Relaxed structures from a DFT study of these cases:
- MoCl5 adsorbed on a full inhibitor layer of butylphosphonic acid (bound by BuPO3H2 → PC4H10O3* + ½ H2; 5.2 per nm²) on bare cubic TaN(100), distorted
- the reaction [C4H9O3P]H* + MoCl5 → [C4H9O3P]MoCl4* + HCl at a full inhibitor layer of butylphosphonic acid (bound by BuPO3H2 → PC4H10O3* + ½ H2; 5.2 per nm²) on bare cubic TaN(100), distorted
- the reaction MoCl5 → MoCl4* + Cl* at a full inhibitor layer of butylphosphonic acid (bound by BuPO3H2 → PC4H10O3* + ½ H2; 5.2 per nm²) on bare cubic TaN(100), distorted
- MoCl5 adsorbed on a full inhibitor layer of butylphosphonic acid (bound by BuPO3H2 → PC4H10O3* + ½ H2; 5.2 per nm²), less one molecule per cell, on bare cubic TaN(100), distorted
- the reaction MoCl5 → MoCl4* + Cl* at a full inhibitor layer of butylphosphonic acid (bound by BuPO3H2 → PC4H10O3* + ½ H2; 5.2 per nm²), less one molecule per cell, on bare cubic TaN(100), distorted
- the reaction [C4H9O3P]H* + MoCl5 → [C4H9O3P]MoCl4* + HCl at a full inhibitor layer of butylphosphonic acid (bound by BuPO3H2 → PC4H10O3* + ½ H2; 5.2 per nm²), less one molecule per cell, on bare cubic TaN(100), distorted

They can include metastable forms and reference structures, such as a clean host or a free molecule. Learned potentials proposed many of the starting structures, and made any amorphous part.

A slab (C32Cl5H80MoN48O24P8Ta48, net moment 1.5 μB), relaxed in r2SCAN+rVV10 with the first 32 atoms held:
246
Lattice="12.4087 0 0 0 12.4087 0 0 0 27.5" pbc="T T F"
N 0 0 6
N 3.102 0 6
N 6.204 0 6
N 9.306 0 6
Ta 1.551 1.551 6
Ta 4.653 1.551 6
Ta 7.755 1.551 6
Ta 10.858 1.551 6
N 0 3.102 6
N 3.102 3.102 6
N 6.204 3.102 6
N 9.306 3.102 6
Ta 1.551 4.653 6
Ta 4.653 4.653 6
Ta 7.755 4.653 6
Ta 10.858 4.653 6
N 0 6.204 6
N 3.102 6.204 6
N 6.204 6.204 6
N 9.306 6.204 6
Ta 1.551 7.755 6
Ta 4.653 7.755 6
Ta 7.755 7.755 6
Ta 10.858 7.755 6
N 0 9.306 6
N 3.102 9.306 6
N 6.204 9.306 6
N 9.306 9.306 6
Ta 1.551 10.858 6
Ta 4.653 10.858 6
Ta 7.755 10.858 6
Ta 10.858 10.858 6
N 4.64 1.359 8.103
N 11.014 1.437 8.065
N 1.554 1.744 8.097
N 7.587 1.652 8.064
Ta 3.32 3.101 8.135
N 1.592 4.469 8.075
N 7.767 4.468 8.086
N 10.797 4.709 8.092
N 4.617 4.871 8.063
Ta 2.896 6.217 8.146
Ta 9.124 6.21 8.112
N 4.676 7.57 8.086
N 10.869 7.575 8.104
N 1.513 7.935 8.096
N 7.733 7.933 8.116
Ta 3.294 9.291 8.137
Ta 9.472 9.299 8.124
N 1.574 10.636 8.069
N 7.799 10.801 8.091
N 4.6 11.035 8.081
N 10.838 11.039 8.085
Ta 2.878 12.407 8.138
Ta 9.234 0.149 8.169
Ta 9.368 2.943 8.154
Ta 6 3.122 8.186
Ta 0.156 6.167 8.188
Ta 6.032 9.338 8.166
Ta 0.199 12.387 8.177
Ta 6.331 6.194 8.298
Ta 12.271 9.312 8.3
Ta 12.336 3.121 8.366
Ta 6.256 12.385 8.373
N 3.053 0.012 10.309
Ta 4.725 1.47 10.321
Ta 7.767 1.495 10.315
Ta 1.49 1.615 10.297
Ta 10.848 1.621 10.306
N 3.134 3.084 10.304
N 9.234 3.179 10.327
Ta 1.45 4.586 10.289
Ta 10.896 4.6 10.299
Ta 4.72 4.679 10.293
Ta 7.629 4.737 10.302
N 3.078 6.151 10.328
N 9.283 6.216 10.315
Ta 7.657 7.689 10.305
Ta 1.519 7.767 10.3
Ta 4.646 7.752 10.291
Ta 10.897 7.805 10.283
N 9.294 9.29 10.335
N 3.1 9.354 10.305
Ta 1.47 10.801 10.3
Ta 10.969 10.784 10.292
Ta 4.727 10.933 10.308
Ta 7.697 10.895 10.306
N 12.377 0.052 10.385
N 6.24 3.049 10.396
N 12.398 6.208 10.403
N 6.179 9.308 10.368
N 9.37 12.335 10.36
N 6.116 6.258 10.542
N 6.258 0.013 10.621
N 12.365 3.082 10.617
N 0.033 9.237 10.553
O 10.845 4.905 12.342
O 4.375 7.76 12.34
O 4.627 1.258 12.449
O 8.056 1.533 12.356
O 10.592 1.691 12.405
O 1.624 1.814 12.429
O 1.637 4.4 12.401
O 4.871 4.572 12.356
O 7.431 4.668 12.428
O 10.81 7.479 12.394
O 1.813 7.823 12.36
O 7.573 8.012 12.368
O 7.662 10.581 12.381
O 1.333 10.85 12.386
O 11.179 10.939 12.374
O 4.556 11.086 12.371
H 9.953 8.621 13.093
P 9.307 1.378 13.219
H 11.693 2.675 13.245
P 1.419 3.119 13.235
P 6.12 4.435 13.231
H 2.596 5.492 13.198
H 8.51 5.629 13.221
P 10.619 6.157 13.187
P 3.098 7.595 13.17
P 7.884 9.273 13.179
P 0.064 11.044 13.218
H 9.916 11.702 13.229
P 4.777 12.336 13.23
H 0.649 0.688 13.316
H 5.706 2.325 13.314
H 6.885 11.86 13.314
O 9.373 9.218 13.642
O 12.387 3.07 13.837
O 9.179 6.1 13.79
O 3.005 6.166 13.802
O 9.398 12.331 13.791
O 0.162 0.049 13.893
O 6.1 3.019 13.894
O 6.205 12.298 13.88
H 6.403 6.519 14.18
H 0.28 8.948 14.185
H 2.74 0.357 14.307
H 9.432 3.431 14.304
H 3.467 3.517 14.307
H 0.227 6.621 14.298
H 4.024 9.376 14.328
C 6.105 5.554 14.604
C 11.685 6.174 14.61
C 3.228 8.677 14.59
H 2.307 9.257 14.646
H 11.183 9.73 14.602
C 12.261 9.886 14.554
H 6.102 10.018 14.552
C 3.669 12.289 14.624
C 9.225 2.413 14.656
C 2.485 3.185 14.657
C 6.969 9.377 14.715
H 11.89 5.122 14.828
H 3.42 11.235 14.759
H 5.059 5.648 14.902
H 6.596 8.378 14.944
H 2.605 2.157 14.998
H 8.188 2.401 15.003
H 11.152 1.7 15.381
H 7.933 4.742 15.481
H 1.718 5.038 15.5
H 8.251 10.877 15.627
H 10.868 7.903 15.655
H 4.56 1.468 15.841
C 10.18 1.996 15.782
C 1.978 4.032 15.832
C 6.979 5.163 15.807
C 4.211 0.435 15.946
C 11.107 6.854 15.856
H 4.453 7.438 15.869
C 3.519 8.001 15.934
C 7.838 9.893 15.873
C 0.35 10.295 15.945
H 1.246 10.916 15.874
H 8.693 9.221 15.985
H 10.162 6.373 16.12
H 7.843 7.096 16.074
H 1.061 3.578 16.221
H 2.742 7.265 16.159
H 11.377 11.923 16.193
H 5.098 12.272 16.228
H 9.763 1.119 16.282
H 10.792 3.989 16.285
H 6.475 4.387 16.392
H 0.637 9.391 16.49
H 3.887 4.69 16.583
C 7.253 6.39 16.668
H 0.633 7.18 16.728
C 11.689 11.032 16.744
C 10.377 3.112 16.798
H 4.397 9.75 16.816
H 10.802 10.391 16.81
H 2.338 1.019 16.856
C 3.021 4.119 16.941
H 6.3 6.884 16.886
C 3.164 0.32 17.049
C 12.076 6.751 17.026
H 2.72 11.732 16.998
C 3.626 9.014 17.069
H 2.689 9.57 17.146
H 3.404 3.122 17.174
H 9.402 3.418 17.192
H 12.271 5.694 17.231
C 7.102 9.964 17.203
H 6.371 10.78 17.179
H 6.539 9.039 17.361
Cl 7.327 1.309 17.597
H 12.246 2.327 17.575
H 8.913 5.573 17.801
C 11.282 2.692 17.946
H 2.11 5.766 18.022
C 7.965 6.088 17.974
H 11.346 8.488 18.106
C 12.156 11.412 18.141
H 0.561 12.139 18.102
C 2.47 4.752 18.21
H 8.649 11.097 18.212
C 11.572 7.435 18.288
C 3.728 0.537 18.444
H 4.835 7.75 18.373
C 3.937 8.372 18.414
H 8.772 9.346 18.432
C 8.072 10.183 18.353
H 10.825 1.89 18.529
H 8.18 7.008 18.523
H 4.192 1.518 18.553
H 11.473 3.52 18.631
H 1.632 4.17 18.601
H 7.358 5.447 18.61
H 10.66 6.96 18.653
H 3.116 7.731 18.741
H 0.111 10.537 18.687
H 11.344 11.851 18.723
H 4.495 12.199 18.665
H 3.236 4.799 18.982
H 12.313 7.385 19.087
H 2.949 0.448 19.203
Cl 5.686 3.601 19.24
H 4.093 9.13 19.182
H 7.555 10.28 19.308
Mo 7.418 2.022 19.779
Cl 9.171 0.504 20.245
Cl 8.746 3.728 20.439
Cl 6.064 1.017 21.263

A slab (C32Cl5H80MoN48O24P8Ta48, net moment 1.9 μB), relaxed in r2SCAN+rVV10 with the first 32 atoms held:
246
Lattice="12.4087 0 0 0 12.4087 0 0 0 27.5" pbc="T T F"
N 0 0 6
N 3.102 0 6
N 6.204 0 6
N 9.306 0 6
Ta 1.551 1.551 6
Ta 4.653 1.551 6
Ta 7.755 1.551 6
Ta 10.858 1.551 6
N 0 3.102 6
N 3.102 3.102 6
N 6.204 3.102 6
N 9.306 3.102 6
Ta 1.551 4.653 6
Ta 4.653 4.653 6
Ta 7.755 4.653 6
Ta 10.858 4.653 6
N 0 6.204 6
N 3.102 6.204 6
N 6.204 6.204 6
N 9.306 6.204 6
Ta 1.551 7.755 6
Ta 4.653 7.755 6
Ta 7.755 7.755 6
Ta 10.858 7.755 6
N 0 9.306 6
N 3.102 9.306 6
N 6.204 9.306 6
N 9.306 9.306 6
Ta 1.551 10.858 6
Ta 4.653 10.858 6
Ta 7.755 10.858 6
Ta 10.858 10.858 6
N 4.7 1.364 8.093
N 10.928 1.358 8.063
N 1.514 1.734 8.08
N 7.713 1.746 8.077
N 1.605 4.465 8.075
N 7.813 4.463 8.062
N 4.583 4.841 8.063
N 10.792 4.84 8.081
N 4.68 7.549 8.077
N 10.873 7.581 8.078
N 1.474 7.941 8.062
N 7.707 7.943 8.092
Ta 5.994 9.302 8.125
N 1.586 10.656 8.062
N 7.76 10.686 8.095
N 4.63 11.029 8.086
N 10.814 11.055 8.06
Ta 6.402 12.406 8.143
Ta 2.928 0.009 8.185
Ta 3.292 3.071 8.169
Ta 6.04 3.137 8.199
Ta 9.484 3.059 8.165
Ta 12.236 3.131 8.193
Ta 0.164 6.175 8.176
Ta 2.918 6.241 8.197
Ta 6.356 6.172 8.202
Ta 9.104 6.235 8.164
Ta 3.246 9.266 8.203
Ta 9.453 9.307 8.238
Ta 12.214 9.336 8.172
Ta 0.184 12.376 8.176
Ta 9.163 0.032 8.252
Ta 4.633 1.548 10.288
Ta 7.845 1.495 10.284
Ta 1.598 1.562 10.263
Ta 10.785 1.585 10.284
N 9.261 3.2 10.338
Ta 1.472 4.648 10.258
Ta 4.729 4.613 10.291
Ta 7.643 4.691 10.275
Ta 10.918 4.661 10.263
Ta 1.589 7.746 10.295
Ta 7.694 7.748 10.289
Ta 10.827 7.75 10.269
Ta 4.578 7.785 10.296
N 6.17 9.347 10.3
Ta 4.57 10.832 10.276
Ta 10.872 10.84 10.269
Ta 1.533 10.876 10.279
Ta 7.839 10.866 10.29
N 6.224 12.374 10.33
N 3.079 0.003 10.394
N 12.388 0.059 10.362
N 6.257 2.991 10.403
N 3.11 3.131 10.363
N 12.391 3.052 10.409
N 3.118 6.121 10.382
N 9.264 6.191 10.363
N 0.006 6.252 10.387
N 6.121 6.284 10.406
N 0.011 9.264 10.366
N 3.037 9.338 10.419
N 9.302 9.269 10.467
N 9.38 12.369 10.496
O 4.585 1.237 12.336
O 4.914 4.565 12.342
O 10.902 4.904 12.321
O 11.166 10.923 12.341
O 4.601 11.059 12.318
O 8.054 1.597 12.378
O 10.594 1.729 12.396
O 1.586 1.814 12.385
O 1.577 4.398 12.374
O 7.457 4.732 12.398
O 10.841 7.475 12.384
O 1.805 7.777 12.365
O 4.373 7.766 12.358
O 7.562 8.017 12.355
O 7.651 10.584 12.385
O 1.315 10.814 12.361
H 9.967 8.617 13.084
P 4.775 12.35 13.136
P 9.329 1.398 13.227
H 6.728 2.324 13.249
H 11.68 2.676 13.248
P 1.399 3.112 13.205
P 6.168 4.424 13.208
H 2.585 5.456 13.163
H 8.55 5.659 13.197
P 10.671 6.149 13.175
P 3.092 7.553 13.175
P 7.892 9.271 13.173
P 0.048 11.038 13.186
H 9.919 11.714 13.186
H 6.852 11.781 13.25
H 0.629 0.688 13.259
O 9.384 9.213 13.629
O 0.153 0.048 13.846
O 6.26 2.986 13.811
O 12.385 3.047 13.845
O 3.021 6.108 13.771
O 9.232 6.09 13.782
O 6.213 12.348 13.756
O 9.405 12.34 13.755
H 0.13 8.937 14.14
H 2.737 0.385 14.206
H 3.483 3.45 14.231
H 6.232 6.489 14.286
H 0.278 6.625 14.28
H 3.771 9.452 14.317
H 9.516 3.429 14.356
H 5.959 9.425 14.545
C 12.214 9.906 14.536
C 3.649 12.281 14.516
C 2.498 3.149 14.602
C 6.036 5.469 14.638
C 11.746 6.16 14.593
C 3.162 8.598 14.62
H 11.13 9.84 14.635
H 3.365 11.232 14.608
C 9.278 2.41 14.685
C 7.03 9.307 14.729
H 11.967 5.108 14.789
H 2.151 8.973 14.78
H 2.594 2.113 14.925
H 4.979 5.442 14.916
H 8.249 2.428 15.049
H 7.185 8.295 15.124
H 11.168 1.579 15.373
H 1.851 5.016 15.515
H 7.111 11.312 15.538
H 7.975 5.146 15.553
H 8.635 10.471 15.634
H 10.92 7.858 15.686
C 7.555 10.342 15.747
H 4.555 1.394 15.787
C 10.224 1.929 15.796
C 2.045 3.983 15.807
C 6.918 5.068 15.824
H 4.721 7.631 15.778
H 1.359 10.769 15.79
C 4.192 0.364 15.857
C 11.175 6.808 15.859
C 3.692 7.971 15.915
C 0.408 10.244 15.903
H 6.733 4.022 16.076
H 10.237 6.31 16.123
H 5.069 12.177 16.124
H 1.102 3.574 16.183
H 3.106 7.078 16.158
H 9.763 1.075 16.3
H 10.931 3.894 16.282
H 11.683 12.027 16.338
H 0.632 9.302 16.413
H 4.016 4.423 16.549
H 0.707 7.135 16.73
H 2.307 0.913 16.766
C 10.514 3.027 16.81
H 6.701 6.98 16.809
H 4.242 9.839 16.829
C 11.885 11.055 16.796
C 3.094 3.955 16.914
H 10.918 10.542 16.851
H 2.712 11.63 16.881
C 3.142 0.222 16.952
C 12.155 6.686 17.019
H 3.361 2.921 17.142
C 6.655 5.915 17.064
H 8.582 8.182 17.066
C 3.636 8.959 17.078
H 12.366 5.626 17.193
H 2.612 9.324 17.192
H 6.284 9.414 17.218
C 7.257 9.911 17.184
Cl 7.023 1.566 17.289
H 9.577 3.365 17.266
H 5.636 5.727 17.422
H 0 2.187 17.457
C 8.338 9.002 17.749
H 7.18 10.798 17.816
C 11.474 2.557 17.893
H 8.668 5.849 17.858
H 9.246 9.581 17.924
H 2.348 5.683 17.996
C 2.629 4.644 18.187
C 7.649 5.602 18.169
H 11.418 8.384 18.151
C 0.041 11.239 18.197
H 0.932 11.867 18.188
C 11.641 7.326 18.298
H 5.112 7.97 18.34
C 3.699 0.412 18.352
H 7.614 4.544 18.425
C 4.098 8.366 18.402
H 4.157 1.392 18.49
H 11.033 1.744 18.471
H 11.719 3.363 18.588
H 1.755 4.138 18.605
H 10.721 6.842 18.635
H 0.317 10.278 18.64
H 4.47 12.074 18.556
H 3.446 7.548 18.714
H 8.043 8.564 18.703
H 3.415 4.633 18.942
H 11.717 11.708 18.852
H 2.922 0.301 19.11
H 7.43 6.157 19.082
H 12.372 7.244 19.104
Cl 9.142 12.286 19.081
H 4.084 9.121 19.19
Mo 7.435 1.494 19.546
Cl 5.72 3.111 19.875
Cl 8.967 2.873 20.463
Cl 6.367 0.001 20.849

A slab (C32Cl5H80MoN48O24P8Ta48, net moment 2.8 μB), relaxed in r2SCAN+rVV10 with the first 32 atoms held:
246
Lattice="12.4087 0 0 0 12.4087 0 0 0 27.5" pbc="T T F"
N 0 0 6
N 3.102 0 6
N 6.204 0 6
N 9.306 0 6
Ta 1.551 1.551 6
Ta 4.653 1.551 6
Ta 7.755 1.551 6
Ta 10.858 1.551 6
N 0 3.102 6
N 3.102 3.102 6
N 6.204 3.102 6
N 9.306 3.102 6
Ta 1.551 4.653 6
Ta 4.653 4.653 6
Ta 7.755 4.653 6
Ta 10.858 4.653 6
N 0 6.204 6
N 3.102 6.204 6
N 6.204 6.204 6
N 9.306 6.204 6
Ta 1.551 7.755 6
Ta 4.653 7.755 6
Ta 7.755 7.755 6
Ta 10.858 7.755 6
N 0 9.306 6
N 3.102 9.306 6
N 6.204 9.306 6
N 9.306 9.306 6
Ta 1.551 10.858 6
Ta 4.653 10.858 6
Ta 7.755 10.858 6
Ta 10.858 10.858 6
Ta 2.867 0 8.127
N 4.639 1.352 8.098
N 11.027 1.457 8.086
N 7.578 1.638 8.094
N 1.556 1.749 8.093
Ta 3.331 3.106 8.128
N 7.781 4.436 8.08
N 1.624 4.498 8.083
N 10.798 4.7 8.097
N 4.622 4.88 8.051
Ta 9.113 6.187 8.132
N 4.727 7.572 8.06
N 10.859 7.568 8.084
N 1.476 7.938 8.072
N 7.747 7.942 8.084
Ta 9.491 9.317 8.128
N 1.582 10.633 8.061
N 7.817 10.806 8.098
N 4.564 11.008 8.086
N 10.827 11.071 8.079
Ta 9.243 0.167 8.167
Ta 9.365 2.935 8.188
Ta 6.012 3.118 8.18
Ta 0.163 6.169 8.156
Ta 6.377 6.178 8.225
Ta 2.926 6.254 8.16
Ta 3.271 9.254 8.153
Ta 6.044 9.347 8.174
Ta 12.239 9.327 8.238
Ta 0.187 12.391 8.187
Ta 12.358 3.136 8.374
Ta 6.245 12.36 8.368
N 3.055 0.018 10.29
Ta 4.707 1.469 10.306
Ta 1.481 1.612 10.302
N 3.129 3.074 10.287
Ta 1.43 4.567 10.298
Ta 10.878 4.616 10.318
Ta 4.684 4.68 10.264
Ta 7.6 4.712 10.32
N 3.082 6.133 10.334
N 0.019 6.216 10.347
N 9.298 6.217 10.312
Ta 7.725 7.702 10.258
Ta 1.599 7.766 10.276
Ta 4.654 7.768 10.257
Ta 10.927 7.819 10.267
N 9.313 9.305 10.321
N 3.109 9.384 10.32
Ta 1.484 10.828 10.279
Ta 10.982 10.794 10.285
Ta 4.731 10.917 10.317
Ta 7.702 10.892 10.309
N 12.361 0.061 10.412
Ta 7.764 1.49 10.399
Ta 10.792 1.606 10.38
N 6.222 3.035 10.403
N 9.216 3.186 10.383
N 6.127 6.282 10.44
N 6.201 9.293 10.383
N 9.36 12.321 10.365
N 0.079 9.239 10.459
N 6.248 0.007 10.62
N 12.325 3.062 10.625
O 4.748 4.635 12.316
O 10.881 5.027 12.312
O 10.972 7.587 12.309
O 4.445 7.737 12.302
O 1.885 7.86 12.339
O 7.878 7.955 12.348
O 1.364 10.859 12.342
O 4.556 1.249 12.4
O 8.043 1.46 12.385
O 1.656 1.806 12.424
O 1.637 4.382 12.37
O 7.278 4.766 12.373
O 7.629 10.508 12.404
O 11.211 10.775 12.403
O 4.497 11.093 12.376
O 10.505 1.608 12.472
H 5.513 2.297 13.107
H 11.554 2.459 13.087
P 10.812 6.312 13.146
P 3.171 7.63 13.145
H 10.094 9.971 13.139
H 0.678 0.703 13.209
P 1.304 3.11 13.19
P 6.007 4.416 13.171
H 2.722 5.52 13.2
P 7.989 9.238 13.196
P 0.11 11.049 13.199
H 6.896 11.858 13.245
P 4.769 12.349 13.217
H 8.712 6.693 13.283
P 9.212 1.6 13.417
H 9.025 3.957 13.432
O 12.233 3.034 13.594
O 5.998 2.948 13.68
O 9.452 9.471 13.739
O 0.132 0.09 13.764
O 3.045 6.219 13.818
O 6.217 12.326 13.775
O 9.427 6.357 13.872
H 0.55 6.65 13.929
C 9.031 3.199 14.207
H 4.195 9.412 14.205
H 0.676 9.095 14.331
H 2.749 0.226 14.412
C 12.073 6.215 14.4
H 6.116 8.528 14.385
O 9.203 0.521 14.474
H 12.271 5.146 14.485
H 5.859 6.372 14.465
C 3.391 8.745 14.523
H 3.189 3.051 14.604
H 8.011 3.105 14.584
H 2.507 9.372 14.61
C 0.13 9.992 14.633
C 2.139 3.316 14.743
C 6.048 5.321 14.699
C 7.072 8.961 14.689
C 3.776 12.383 14.692
H 11.52 9.655 14.803
H 2.126 4.397 14.914
H 10.869 3.974 15.022
H 7.102 5.244 14.989
H 3.77 11.339 15.02
H 6.868 9.95 15.114
H 9.579 10.147 15.327
C 9.936 3.558 15.386
H 7.613 7.029 15.52
H 8.884 8.177 15.628
H 4.028 1.876 15.709
H 4.135 5.116 15.682
C 7.805 8.076 15.735
H 1.688 11.045 15.717
C 4.321 0.839 15.846
H 5.407 0.825 15.834
C 5.168 4.808 15.849
C 11.84 6.789 15.8
H 4.574 7.431 15.78
H 12.001 7.862 15.804
H 1.538 1.55 15.876
C 1.477 2.64 15.948
H 10.225 2.65 15.904
H 0.409 2.864 15.942
H 5.191 3.716 15.863
C 3.709 8.092 15.87
C 0.676 10.671 15.896
H 9.424 5.547 16.085
H 10.812 6.628 16.121
H 0.07 11.556 16.097
H 2.876 7.452 16.17
C 9.323 4.514 16.412
H 1.408 6.246 16.447
H 8.253 4.335 16.477
Cl 9.894 10.428 16.576
Cl 6.83 11.492 16.622
H 0.193 5.022 16.694
H 4.913 9.654 16.722
Mo 8.814 0.339 16.819
C 0.373 6.097 16.78
H 3.195 9.916 16.838
C 3.964 9.15 16.931
Cl 7.442 2.176 17.013
H 1.365 8.937 16.978
H 5.857 6.4 17.11
C 0.672 9.771 17.124
C 3.824 0.318 17.194
Cl 11.078 0.948 17.167
C 2.104 3.138 17.243
H 2.104 4.231 17.229
C 5.659 5.331 17.196
C 7.442 8.36 17.189
H 12.096 9.317 17.236
H 4.008 11.653 17.22
H 2.738 0.445 17.254
H 3.154 2.854 17.266
H 6.376 8.197 17.346
H 6.618 4.862 17.426
H 7.608 9.406 17.424
C 9.929 4.308 17.795
H 11.019 4.301 17.753
H 8.072 6.438 17.987
H 9.323 7.679 18.011
C 8.251 7.5 18.145
H 9.623 3.347 18.207
H 3.73 5.554 18.173
C 0.228 6.509 18.237
C 4.499 0.917 18.421
H 4.504 2.006 18.41
C 4.706 5.096 18.356
H 0.557 7.532 18.412
C 3.951 8.624 18.357
C 0.997 10.529 18.404
H 1.99 10.98 18.37
H 5.536 0.592 18.492
C 1.406 2.654 18.504
H 0.373 3.005 18.547
H 4.55 4.032 18.535
H 9.628 5.086 18.498
H 4.71 7.858 18.519
H 1.371 1.564 18.555
H 11.598 6.434 18.562
H 2.983 8.18 18.601
H 0.271 11.33 18.563
H 0.82 5.854 18.88
H 4.14 9.431 19.067
Cl 8.715 12.3 19.111
H 8.007 7.737 19.181
H 3.979 0.601 19.329
H 5.108 5.525 19.275
H 0.963 9.868 19.272
H 1.927 3.014 19.394
